DFT results

| Formula | Symmetry | Case | Theory | Remark | Result |
|---|---|---|---|---|---|
| NiCo3Al4 | P4/mmm | - | optB88-vdW | - | density of electronic states g(E) within roughly 0.2 eV on either side of the Fermi level 0.596 states/eV per atom |
| Sc3Te2Se2 | C2/m, No. 12 | - | DFT (LDA) | - | density of electronic states g(E) within roughly 0.2 eV on either side of the Fermi level 0.351 states/eV per atom |
| Sc3C | R-3c, No. 167 | - | r2SCAN+rVV10 | - | density of electronic states g(E) within roughly 0.2 eV on either side of the Fermi level 1.310 states/eV per atom |
| Ti2ZrRuN4 | P-6m2, No. 187 | - | MS-PBEl | - | density of electronic states g(E) within roughly 0.2 eV on either side of the Fermi level 0.756 states/eV per atom |
| B4PNSb2 | Pmm2 | - | TPSS | - | density of electronic states g(E) within roughly 0.2 eV on either side of the Fermi level 0.075 states/eV per atom |
| TaRuCoAl | Pmmm, No. 47 | using the TaRuCoCu cell parameters | AM05 | - | density of electronic states g(E) within roughly 0.2 eV on either side of the Fermi level 0.571 states/eV per atom; mean magnitude of the group velocity on the Fermi surface 3.879 10⁵ m/s; largest on-site spin moment 0.000 μB |
| YGe3 | Cmcm, No. 63 | - | r2SCAN-L | - | density of electronic states g(E) within roughly 0.2 eV on either side of the Fermi level 0.306 states/eV per atom |
| YCoGe2 | Cmcm, No. 63 | - | DFT-PBEsol | - | density of electronic states g(E) within roughly 0.2 eV on either side of the Fermi level 0.487 states/eV per atom; isotropic shear modulus μ (Hill approximation) 42.03 GPa; VRH Young's modulus 112.5 GPa; Voigt-Reuss-Hill Poisson ratio ν_VRH 0.339; polycrystalline P-wave velocity 4.932 km/s; v_t (polycrystal) 2.435 km/s |
| Zn3CuS4 | P-43m, No. 215 | - | PBEsol+SOC | doubtful: the average over energy may be far from the value at the Fermi level itself, and can even change the other way | density of electronic states g(E) within roughly 0.2 eV on either side of the Fermi level 0.596 states/eV per atom |
| Ni3Au2Zn3 | P-4m2 | - | DFT-PBEsol | - | density of electronic states g(E) within roughly 0.2 eV on either side of the Fermi level 0.393 states/eV per atom |
| YLuBi | P4/nmm, No. 129 | using the YLuSb cell parameters | DFT-r2SCAN | - | density of electronic states g(E) within roughly 0.2 eV on either side of the Fermi level 0.711 states/eV per atom |
| Ru2Al3 | I4/mmm, No. 139 | (001) in-plane biaxial strain of -1% | DFT (LDA) | - | density of electronic states g(E) within roughly 0.2 eV on either side of the Fermi level 0.283 states/eV per atom |
| Sr4Au3Sb | I4/mmm | +1% biaxial strain in the (001) plane | mTASK | - | density of electronic states g(E) within roughly 0.2 eV on either side of the Fermi level 0.450 states/eV per atom |
| RhPt8 | I4/mmm | -0.75% uniaxial strain along [001] | r2SCAN+SOC | - | density of electronic states g(E) within roughly 0.2 eV on either side of the Fermi level 1.647 states/eV per atom; E(ε) − E(0) 0.352 meV per atom; uniaxial normal stress (compression negative) -1.136 GPa |
| Ti6PdPt | Pm-3, No. 200 | - | DFT-r2SCAN | - | density of electronic states g(E) within roughly 0.2 eV on either side of the Fermi level 1.219 states/eV per atom |
| V2SiGe | Pmmm, No. 47 | - | DFT-PBEsol | - | density of electronic states g(E) within roughly 0.2 eV on either side of the Fermi level 0.709 states/eV per atom; mean magnitude of the group velocity on the Fermi surface 4.092 10⁵ m/s |